Calculated properties

* a bilayer of GaSe-type GaInS2 (S-In-Ga-S from the bottom) on GaSe-type GaInS2 (S-Ga-In-S from the bottom) sliding from AbbA BccB to AbbA CaaC stacking, sites lettered from the bottom, anions in capitals: r²SCAN+rVV10 (remark: not checked against measurements) barrier height per unit area along the sliding path 1.206 meV Å⁻², 2D elastic stiffness c11 (single layer) 77.9 N/m, 2D elastic stiffness c12 (single layer) 22.3 N/m
* decomposition of adsorbed SiH2I2 to adsorbed SiHI2 and adsorbed H on silicon-terminated Mo3Si(110) with 8.9 preadsorbed silicon atoms per square nanometer, surface cell area 1.35 nm²: harmonic transition-state theory on optB88-vdW//rev-vdW-DF2 (remark: the same calculation in rev-vdW-DF2 missed its lab check on clean surfaces' barriers; an adsorbed state may be short-lived; DFT didn't follow the whole path) log10 of the site-normalized backward rate constant in s⁻¹ at unit coverages, 300 °C 3.8
* IrCl(CO)3 + Si2H6 → IrH(CO)3 + SiH3SiH2Cl (gas-phase ligand exchange): ωB97M-V//ωB97X-D3(BJ) (remark: not checked against measurements) TS enthalpy at 298 K relative to separated reactants (singlet pathway, step 2 of 2) 31.2 kJ mol⁻¹
* 4H-SiC [P63mc, hexagonal], P–Mg complex (P_C–Mg_Si), 4H polytype, charge +2, spin 3/2, on the quasi-cubic site of C and the quasi-cubic site of Si, about C3v symmetry, nucleus: C with 3 Si at 1.85 to 1.89 Å and 1 Mg at 2.09 Å, with the most spin, mean of 3 alike: HSE06 ¹³C isotropic hyperfine parameter a_iso 16.9 MHz, b(¹³C) (where A∥ = a + 2b) 17.3 MHz, N↑ − N↓ in the atom's Voronoi cell 0.556 electrons, local s-channel spin population (PAW-sphere projection) 0.017 electrons, p-orbital spin population in the atom's PAW sphere 0.301 electrons
* adsorbed cyclo-CCHCHCHCH on the (111) surface of platinum: rev-vdW-DF2 (remark: this method missed its lab check) formation energy (reference species: CH4(g), H2(g)) 5.16 eV
* GaAl3P4 [P-43m, cubic], As-on-P substitution, atomically ordered alloy, each species in equilibrium with its pure elemental phase: r²SCAN with HSE06 band edges (remark: not checked against measurements) defect formation energy with E_F halfway between the VBM and CBM 0.26 eV, equilibrium charge state for a mid-gap Fermi level 0.00 e
* single-silanol-terminated (101) surface of α-cristobalite SiO2 with a hydroxyl density of 4.9 nm⁻², etch step (*CH2)2(*O)SiF + H2O(g) → (*CH2)2SiF(OH) + *OH (H2O breaking the Si-O back bond; CH2 in place of two of the site's O neighbours), 1.63 nm² surface cell: HSE06-D3(BJ)//r²SCAN+rVV10 (remark: r2SCAN+rVV10 missed its lab check on barriers) energy barrier from the adsorbed reactants to the transition state 1.89 eV, barrier height relative to the separated reactants 1.24 eV, reverse barrier 0.87 eV
* ZnO, Li–Ag complex (Li_i–Ag_Zn), charge +1, spin 1/2, about Cs symmetry, nucleus: O with 1 Li at 1.83 Å, 3 Zn at 1.98 to 2.03 Å and 1 Ag at 2.38 Å, 2.38 Å from the atom with the most spin, mean of 2 alike: HSE06 ¹⁷O A_iso -17.7 MHz, ¹⁷O anisotropic HFCC A_aniso (A∥ = A_iso + 2A_aniso) -13.5 MHz, quadrupolar coupling constant χ of oxygen-17 1.24 MHz, EFG asymmetry (V_xx − V_yy)/V_zz 0.51, N↑ − N↓ in the atom's Voronoi cell 0.077 electrons, local s-channel spin population (PAW-sphere projection) 0.003 electrons
* amorphous In-Ga-O with In:Ga = 3:1, In atom (neighbours O at 2.07, 2.15, 2.19, 2.29 and 2.32 Å; H at 1.86 Å; nearest metal In at 3.13 Å; 1.86 Å from the defect) at an O vacancy with one H 3.2 Å away (charge -1; as H on metal; the missing O was bonded to 4 In; the metals nearest to the vacant site are In at 1.8 Å, In at 1.8 Å, In at 2.4 Å, In at 3.8 Å and In at 3.8 Å): r²SCAN (remark: such values missed their lab check, which had only other elements; a learned potential made the glass; metals trap two of the electrons, and in HSE06 such forms are almost never as stable as charge +1) indium-115 quadrupolar coupling C_Q -208 MHz, electric-field-gradient (EFG) asymmetry η 0.48
* amorphous Ga-Zn-O with Ga:Zn = 5:1, O atom (bonded to 2 Ga and 2 Zn; 3.75 Å from the defect) at an O vacancy with one H 2.4 Å away (charge -1; as H on metal; the missing O was bonded to 3 Ga; the metals nearest to the vacant site are Ga at 1.5 Å, Ga at 1.7 Å, Ga at 2.1 Å, Ga at 3.1 Å and Zn at 3.4 Å): HSE06 on r²SCAN geometries (remark: such values missed their lab check; a learned potential made the glass; metals trap two of the electrons; the sign means little, as η is near 1) ¹⁷O C_Q -2.94 MHz
* fluorinated α-Al2O3(0001) with 15.3 F/nm², ligand transfer F* + AlCl(CH3)2 → CH3* + AlFCl(CH3), which hands CH3 to a top Al atom (originally bonded to 3 O and 3 F; already with 2 CH3 in place of as many F), 1.37 nm² surface cell: RPBE//r²SCAN+rVV10 (remark: not checked against measurements) reactant adsorption energy before reaction (negative means binding) 0.21 eV
* TaSi2 [P6222, hexagonal], H bound to the Ta vacancy, H coordination: 2 Si + 1 Ta: r²SCAN (remark: rough, from a coarse k-mesh) defect relaxation volume -2.4 Å3
* Ta(CH3O)2(NH3)* dissociation to Ta(CH3O)2(NH2)* + H* over ε-TaN(10-11) with N termination: harmonic transition-state theory on r²SCAN+rVV10//rev-vdW-DF2 (remark: the same calculation in rev-vdW-DF2 missed its lab check on barriers) 200 °C forward rate constant, log10(k/s⁻¹) 7.2, 300 °C forward rate constant, log10(k/s⁻¹) 8.1, 400 °C forward rate constant, log10(k/s⁻¹) 8.8, log10 of the site-normalized backward rate constant in s⁻¹ at unit coverages, 300 °C -4.8
* gaseous Mn(allyl)2, name: bis(allyl)manganese: binary-encounter-Bethe (BEB) theory on G0W0 levels//ωB97X-D3(BJ) (remark: not checked against measurements; a ground state's spin is unsure) electron-impact ionization rate constant (Maxwellian EEDF, T_e = 2 eV) 1.3e-15 m³/s, electron-impact ionization rate constant (Maxwellian EEDF, T_e = 3 eV) 7.1e-15 m³/s, electron-impact ionization rate constant (Maxwellian EEDF, T_e = 5 eV) 3.6e-14 m³/s, electron-impact ionization rate constant (Maxwellian EEDF, T_e = 10 eV) 1.6e-13 m³/s
* reaction of HF2⁻ with Ge(OGeH3)2(GeH3)-GeH3 in water breaking the Ge-Ge bond (cluster model of Ge under native GeOx), 3 more waters included explicitly, 1 mol dm⁻³ etchant, proceeds directly with no adduct: r²SCAN-D4/SMD//B3LYP-D4 (remark: this method missed its lab check; ωB97M-V's barriers for Ge and SiGe are far above those from measured etch rates) activation free energy at 25 °C (largest rise from the reactants or any earlier minimum) 112.0 kJ mol⁻¹, log10 of the Eyring rate constant per bond (s⁻¹) at 25 °C and 1 M etchant -6.8
* GaAlSb2 [P-4m2, tetragonal], As-on-Al substitution, alloy with ordered site occupancies: r²SCAN+rVV10 with HSE06 band edges (remark: spin-orbit coupling matters here, and is left out) donor level (+/0) above E_v 0.62 eV, donor level (+/0) below E_c 0.47 eV
* bare WC(0001), ending in W, ordered monolayer of the carboxylic acid C7H6O2 (R-COOH → RCOO* + ½ H2, R = phenyl), areal density 3.9 nm⁻², 2-molecule supercell: BEEF-vdW on rev-vdW-DF2 geometries (remark: this kind of calculation missed its lab check; such changes were mostly too negative; a carboxylate has bent over, and binds through its carbon too; a ring has leant over, and binds through its carbons) work function shift ΔΦ on coating -1.34 eV
* reaction SiH3Cl* → SiH3* + Cl* on Si-terminated PtSi(011) (axes b < a < c) precovered with 3.8 CH2CHCH2 per nm², surface cell area 1.58 nm²: RPBE//rev-vdW-DF2 (remark: the barrier may be too high, as the path starts above the reactants' lowest state; the reactant is unbound in this method, so this means little) transition-state energy relative to the adsorbed reactant 1.48 eV
* InAl3As4 [P-43m, cubic], interstitial Ru atom, atomically ordered alloy, each species in equilibrium with its pure elemental phase: HSE06 (remark: a lower state may be missing; a hybrid suits this metal reservoir poorly; not checked against measurements) defect formation energy with E_F halfway between the VBM and CBM 1.97 eV, equilibrium charge state for a mid-gap Fermi level 0.00 e, formation energy E_f of the defect with charge +2 for a Fermi level at the top of the valence band 0.71 eV, formation energy E_f of the defect with charge +1 for a Fermi level at the top of the valence band 1.11 eV, formation energy E_f of the defect with charge 0 for a Fermi level at the top of the valence band 1.97 eV, formation energy E_f of the defect with charge -2 for a Fermi level at the top of the valence band 6.02 eV
* Mo [Im-3m, cubic], ordered alloy formed by replacing 1 out of every 16 Mo atoms with Mn, charge-neutral Mo15Mn cell with Pm-3m symmetry, uniaxial tensile loading along [100], all other stress components relaxed to zero: PBEsol (remark: not checked against measurements; may be of another magnetic state; earlier instabilities weren't tested) tensile σ_ideal (first true-stress peak) 26.8 GPa, nominal tensile strain at the stress maximum 12.5 %, ideal tensile strength change (σ_alloy − σ_host)/σ_host -11.1 %
* gaseous OsF, name: osmium monofluoride: G0W0@ωB97X-D3(BJ)//ωB97X-D3(BJ) (remark: not checked against measurements) IE of occupied level 1, numbered from the top with degenerate levels merged 8.1 eV, IE of occupied level 2, numbered from the top with degenerate levels merged 8.4 eV, IE of occupied level 3, numbered from the top with degenerate levels merged 9.5 eV, IE of occupied level 4, numbered from the top with degenerate levels merged 9.9 eV, IE of occupied level 5, numbered from the top with degenerate levels merged 10.5 eV, IE of occupied level 6, numbered from the top with degenerate levels merged 10.5 eV
* HfZrO4 [Pc], Mg on Hf's site next to W on Hf's site, polar orthorhombic phase, Hf and Zr in alternate (001) planes, charge +1, spin 1/2, about C1 symmetry, nucleus: Hf with 7 O at 2.02 to 2.28 Å, 2.28 Å from the atom with the most spin: HSE06 (remark: the isotropic part lacks core polarization) A_iso(¹⁷⁷Hf) -14.7 MHz, ¹⁷⁷Hf anisotropic hyperfine parameter b (A∥ = a + 2b) -0.85 MHz
* interstitial hydrogen in amorphous indium zinc oxide (In:Zn = 1:2), 156-atom cell, configuration 3: DD-PBE0 + transition-state theory with r²SCAN prefactors (remark: a learned potential made the glass; the activation energy is too high, to judge by measurements) log10 of the defect diffusion coefficient in cm²/s for charge state +1 at 100 °C -16.8, log10 of the defect diffusion coefficient in cm²/s for charge state +1 at 200 °C -13.5, log10 of the defect diffusion coefficient in cm²/s for charge state +1 at 300 °C -11.4, log10 of the defect diffusion coefficient in cm²/s for charge state +1 at 400 °C -9.9
* interface-adjacent H interstitial at the coherent Al0.5Ga0.5N/GaN(0001) heterointerface, d = 6.3 Å from interface 1 into Al0.5Ga0.5N, the Ga face (0001) of GaN against Al0.5Ga0.5N, Ga_1N_1 bonding for q = +1, Al_1Ga_2 bonding for q = -1: HISS (remark: one site in one model; a metastable level in HSE06; the H stays a proton, with its electrons on the stack's own atoms; its depth differs with its charge; the same calculation in HSE06 missed its lab check) 0/-1 CTL relative to the GaN VBM 2.49 eV